Crystal	Space group	Case	Functional	Remark	N(E) within ~0.4 eV of E_F [states/eV per atom]
BiSn3Mg4Ba2	P-4m2, tetragonal	V_Sn (q = 0) defect (5-fold site), 30-atom simulation cell	DFT-HSE06	doubtful	0.258
PtIr	P4/nmm, tetragonal	Rh_Ir defect, sublattice concentration 1/16	DFT-HSE06	doubtful: the average over energy may be far from the value at the Fermi level itself, and can even change the other way	0.798
Pd5ScAs	P4/mmm, tetragonal	-	r2SCAN+rVV10+SOC	-	0.235
Pd5In	R32	neutral Pd vacancy (next to 3 In and 9 Pd), 24-atom cell	DFT-HSE06	-	0.518
Pd3In	Pm-3m	Cu substituting for In, 12.5% Cu	vdW-DF-C09	-	0.815
alpha-Bi2Rh	-	-	r2SCAN+SOC	-	0.337
NiBaGe	Pnma, orthorhombic	-	DFT-HSE06	-	0.428
delta′-Ti2N	I41/amd	Ge substituting for Ti, 1 in 20	r2SCAN+D3(BJ)	-	0.516
Mo3N2	C2/c, monoclinic	V_Mo (q = 0) defect, 30-atom simulation cell	DFT-PBEsol	-	0.574
Ti3Ni4	R-3	-	HISS	-	0.459
Ti4Co7Ge6	Im-3m	Li substituting for Ti, 1 in 8	HSEsol	-	0.273
ZrV3Mo2N6	P3m1	neutral Zr vacancy, 48-atom cell	DFT-r2SCAN	-	0.543
Mo3Mg2O8	P63mc, hexagonal	Si_O defect (next to 2 Mg and 2 Mo), sublattice concentration 1/16	r2SCAN-L	doubtful: the cells may differ in a second way, such as a distortion that only some of them made, so their differences needn't come from the stated change	0.211
Mg3Y3Au2Ga	P-62m	-	mBEEF	-	0.612
molybdenum mononitride	P63/mmc, hexagonal	-	rSCAN	-	0.396
BiPtBa	P-6m2, hexagonal	-	r2SCAN+SOC	-	0.603